Task: estimate the HSE06 on r²SCAN geometries result for an O atom (bonded to 4 In; 3.05 Å from the defect) at interstitial H (charge -1; as H on metal; nearest metals In at 1.7 Å, In at 3.1 Å, In at 3.1 Å, In at 3.2 Å and In at 3.5 Å) in a-In2O3 (remark: such values missed their lab check; a learned potential made the glass; usually not the lowest form at this charge; includes a lasting rearrangement of the glass).
Answer: ¹⁷O C_Q 2.53 MHz

Task: estimate the r²SCAN ΔSCF on r²SCAN+rVV10 geometries result for a Cl atom (in Cl3Si; bonded to Si) of the adsorbed product of the step SiCl3* → SiCl2* + Cl* (earlier: Si2Cl6 dissociates at its bond to SiCl3; SiCl3 = trichlorosilyl) on bare TiN(100) surface (coverage 0.86 per nm²) (remark: not checked against measurements; the program warned about the relaxation's electronic state; the product may have lower forms).
Answer: Cl 2p3/2 BE shift, initial-state part (adsorbate-free surface WF added, reference: Cl bonded to Si in gas-phase Si2Cl6) -2.21 eV

Task: estimate the optB88-vdW//rev-vdW-DF2 result for the reaction SiH3N(CH3)2* → SiH2N(CH3)2* + H* on Ru/Si-terminated CsCl-type RuSi(110) precovered with 14.4 Si per nm² (0.97 nm² cell) (remark: the same calculation in rev-vdW-DF2 missed its lab check on clean surfaces' barriers; the surface itself rearranges).
Answer: activation energy from the adsorbed reactant 0.87 eV and TS energy vs. gas-phase reactant 0.13 eV

Q: What does HSE06 + transition-state theory with a kT/h prefactor give for a Ga dangling bond (backed by three N) near the interface of Si3N4 on the polar faces of Al0.25Ga0.75N (0.6 Å into the Al0.25Ga0.75N from interface 1, the metal face, (0001), of Al0.25Ga0.75N against Si3N4, total charge 0, reaction: Ga-H → bare Ga + H on a nearby anion) (remark: one path at one site in one model; a route with other bond changes is lower; not checked against measurements)?
A: The lg(k_f/s⁻¹), ZPE-corrected, at 125 °C is -20.0 and the lg(k_f/s⁻¹), ZPE-corrected, at 400 °C is -6.3.

Task: estimate the HSE06 on r²SCAN geometries result for an O atom (bonded to 1 Ga and 3 Zn; 2.77 Å from the defect) at an O vacancy (charge 0; the missing O was bonded to 2 Ga and 1 Zn; nearest metals Ga at 1.5 Å, Ga at 1.5 Å, Zn at 2.1 Å, Zn at 3.0 Å and Zn at 3.4 Å) in amorphous Ga-Zn oxide (Ga:Zn = 1:5) (remark: such values missed their lab check; a learned potential made the glass).
Answer: ¹⁷O C_Q 4.77 MHz

Task: estimate the r²SCAN molecular dynamics result for one impact of a neutral 35 eV Ar atom on bare Si0.5Ge0.5(100), with buckled dimers (p(2×2)) (incident along the normal, on a line that passes 0.80 Å from Ge at the top and 1.81 Å from Ge 1.5 Å below the top, slab at 0 K, depths below the host's highest atom, negative above it) (remark: one trajectory, not a mean).
Answer: total kinetic energy of the slab atoms after 224.9 fs 9.11 eV and total kinetic energy of the slab atoms after 434.9 fs 7.97 eV

Task: estimate the DFT-LDA result for tetragonal ZrO2:Sn (P42/nmc, Sn at 6.25% of cations) (clamped to the polar phase's (001) plane at -2% biaxial strain, in its own lowest orientation, one quasi-random Zr30Sn2O64 cell) (remark: not checked against measurements).
Answer: shortest pseudocubic lattice parameter 4.914 angstrom, intermediate pseudo-cubic cell parameter 5.112 angstrom and longest cell edge in the pseudocubic setting 5.145 angstrom

Task: estimate the PBEsol on r²SCAN geometries result for a Cr atom occupying a Si lattice site in hexagonal NbSi2 (space group P6_222) (rich limits set by the pure elements or spontaneous vacancies, ignoring other compounds) (remark: not checked against measurements).
Answer: Cr impurity formation energy in the Nb-rich limit, referenced to bulk Cr 1.34 eV and Cr impurity formation energy in the Si-rich limit, referenced to bulk Cr 2.33 eV

Task: estimate the r²SCAN+rVV10 result for the band of the bend of CH bonded to two C (the 5th highest in wavenumber of 9 such; 2 modes per cell) at the reacting site after the step N-H* + SiPh(OMe)3 → N-SiPh(OMe)2* + MeOH on β-Si3N4(0001) surface terminated with 6.0 NH2 and 6.0 NH per nm² (1.5 nm² cell) (remark: such values missed their lab check in r2SCAN+rVV10; the product may have lower forms).
Answer: ω_harm (lowest mode of the band) 989 cm^-1 and ν̃_harm of the band's highest-wavenumber component 1004 cm^-1

Q: What does PBE0-D3(BJ)/SMD//B3LYP-D4 give for the aqueous oxidation of the Si-Sb bond of SiH2(OH)-SbH2 (a cluster model of antimony-doped silicon) by peracetic acid (3 further explicit waters, etchant at 1 mol/L, multistep oxidation) (remark: this method missed its lab check; the change with temperature is unreliable)?
A: The decadic logarithm of the Eyring–Polanyi rate per bond in s⁻¹ at 80 °C with etchant at 1 mol dm⁻³ is 0.4.

Q: What does DD-PBE0 give for Cl_i in low-density a-InGaZnO4 (ρ = 5.24 g/cm³) (Fermi level at the conduction band minimum, against ½Cl2) (remark: a learned potential made the glass; not checked against measurements)?
A: The σ(E_f) over sites, q = -1 is 0.21 eV.

Q: What does DD-PBE0 on HSE06 geometries give for a W–H defect pair (W_Hf–H_i) in HfZrO4 (space group Pc) (polar orthorhombic phase, Hf and Zr in alternate (001) planes, charge 0, spin 1/2, about C1 symmetry, nucleus: O with 1 W at 2.12 Å, 2 Zr at 2.16 to 2.30 Å and 1 Hf at 2.26 Å, 2.12 Å from the atom with the most spin) (remark: the sign means little, as η is near 1)?
A: The ¹⁷O quadrupole coupling constant is -1.88 MHz.